PBEsol gives Zr2CuRh (Cmmm) (2 + 2 superlattice) a mean distance from Cu to its 13 nearest neighbours of 2.948 Å.